Q: What does PBE0-D3(BJ) give for the gas-phase reaction NbO(OtBu)3 → NbO(OtBu)2 + OtBu (remark: not checked against measurements)?
A: The ΔH_diss(298 K) of the bond is 450.4 kJ mol⁻¹ and the ΔS_rxn at 298 K and 1 bar is 214 J/(mol K).

Q: What does LAK on r2SCAN geometries give for a Ga atom (bonded to 5 O; 3.57 Å from the defect) at interstitial H (charge -1; as H on metal; nearest metals Zn at 1.6 Å, Ga at 2.2 Å, Zn at 2.7 Å, Ga at 2.9 Å and In at 3.0 Å) in a-InGaZnO (In:Ga:Zn = 1:3:2) (remark: such values missed their lab check; a learned potential made the glass; usually not the lowest form at this charge)?
A: The C_Q(⁷¹Ga) is 15.3 MHz.

Q: What does HISS give for vanadium replacing Si in alpha-quartz silica (net magnetization 0 μB (q = +1), 1 μB (q = 0)) (remark: such values missed their lab check)?
A: The reorganisation energy λ for q = +1, starting at the q = 0 equilibrium geometry is 1.32 eV, the SHR in charge state +1, from the geometry of charge state 0 is 23, the ħω_eff, charge state q = +1, along the +1/0 configuration coordinate is 49 meV, the reorganisation energy λ for q = 0, starting at the q = +1 equilibrium geometry is 1.36 eV, the SHR in charge state 0, from the geometry of charge state +1 is 23 and the ħω_eff, charge state q = 0, along the +1/0 configuration coordinate is 50 meV.

Q: What does r2SCAN on HSE06 geometries give for an interstitial C atom in zinc-blende gallium arsenide (charge 0, spin 1, about Cs symmetry, nucleus: As with 1 C at 1.84 Å and 2 Ga at 2.41 Å, 1.84 Å from the atom with the most spin)?
A: The eQV_zz/h at the ⁷⁵As nucleus is 76.4 MHz and the net spin within the atom's Voronoi cell is 0.618 electrons.

Task: estimate the HSE06 result for Sn on Ga's site next to a vacancy of O in InGaZnO4 (P2/m) (with its cations ordered, on the O site with 1 Ga + 3 In neighbours at a mean 2.15 Å, net spin 0 μB at charge +3 and 1 μB at charge +2, in a metastable form at charge +2) (remark: one charge is never the lowest (negative U); the pair isn't bound at some charges; one vibration describes it poorly; from an extrapolated curve; such barriers missed their lab check, and real ones can be far lower).
Answer: classical activation energy for electron capture at charge +3, from the CC diagram 0.02 eV, Marcus electron-capture barrier, q = +3 0.00 eV and nonradiative hole capture barrier in the Marcus approximation, charge state +2 before capture 0.01 eV

Task: estimate the r2SCAN+rVV10//rev-vdW-DF2 result for the dissociation of adsorbed CO2 into adsorbed CO and O on C-precovered Mo(110) (5.3 C atoms per nm²) (1.12 nm² surface supercell) (remark: the same calculation in rev-vdW-DF2 missed its lab check on clean surfaces' barriers; the surface itself rearranges; the layer rearranges into a lower form than its reference; the layer has a lower arrangement that the search missed).
Answer: reverse barrier referenced to the products adsorbed separately 2.00 eV

Q: What does rev-vdW-DF2 give for the reaction SiH3CH3* → SiH2CH3* + H* on Ru/Si-terminated CsCl-type RuSi(110) (remark: not checked against measurements)?
A: The reaction energy for separately adsorbed reactants and products is 0.02 eV.

Task: estimate the r²SCAN result for F trapped at a vacancy of Co in CoAl (Pm-3m) (F next to 1 Co and 4 Al) (remark: run without spin, though r2SCAN would give the crystal moments).
Answer: F LVM energy (lowest of 3 modes, fixed host) 16 meV, F vibrational energy ħω (middle of three modes, frozen host lattice) 16 meV and energy of the highest of the three local vibrational modes of F in a frozen host lattice 37 meV